Simulation summary

| Compound | Symmetry | System | Method | Remark | V/N [A^3/atom] |
|---|---|---|---|---|---|
| CdIn4Sb4Se | R3m | - | SevenNet-l3i5 (machine-learned potential) | - | 35.5 |
| NbP2 | C2/m | (001)-plane biaxial strain: -0.5% | PBEsol | - | 15.5 |
| B2Cl3I3 | P-6 | - | LDA | doubtful: it relaxed to a cell whose proportions differ from the given one's by over 8% | 30.9 |
| CsPbGaCl6 | P312 | - | MACE-MPA-0+D3(BJ) (machine-learned potential) | - | 35.0 |
| VNbTiN3 | Cm | - | PBEsol | - | 9.5 |
| AuSrO2 | C2/m | - | PBEsol | - | 15.6 |
| Ag2W2NbTa3 | Pmm2 | - | PET-OMat-S (machine-learned potential) | - | 17.7 |
| HfSr2Se4 | Pbam | - | PBEsol | - | 27.3 |